compound; symmetry; system; theory; result
H2Cd2O2BrCl; P3m1; (11-20) surface, 9.2 Å film; SevenNet-0+D3(BJ) (machine-learned potential); surface energy 0.49 J/m²
In4S5Se; C2; (100) surface, 9.7 Å film; vdW-DF-cx; electron affinity (EA) 5.12 eV
MoSiC2; P3m1, No. 156; (11-20) surface, 4.7 Å film; r²SCAN; density of electronic states g(E) within roughly 0.2 eV on either side of the Fermi level 0.407 states/eV per atom
SiSn; P3m1, No. 156; (11-20) surface, 4.3 Å film, hydrogen-capped; PBE; surface energy referenced to the bulk and molecular H2 0.148 J/m²